First-principles data

compound, symmetry, case, method, remark, result
As₅ClSr₈, I-4, "point defect V(Sr)⁰, Sr-rich regime", r2SCAN+rVV10, -, formation energy 3.63 eV
KAuGa3, I4mm, -, r2SCAN+rVV10, -, bulk modulus 55 GPa
I₄La, P-1, -, r2SCAN+rVV10, -, formation energy -1.39 eV/atom
NiWO4, P2/c, -, r2SCAN+U, -, density 7.91 g/cm³; energy above competing phases -62 meV/atom
B₃NTi₃, Cmcm, -, r2SCAN, another defect is cheaper, energy of the cheapest swap of two unlike atoms 9.20 eV
LiNiScSn, F-43m, -, r2SCAN, -, volume 15.5 Å³/atom
Pd₃Te₄, R-3m, -, RPBE, on (0001), potential of zero charge in RPBE -0.13 V; double layer's capacitance in RPBE 15.1 μF/cm²
Zr8Si, I4/mmm, -, r2SCAN, -, bulk modulus 101 GPa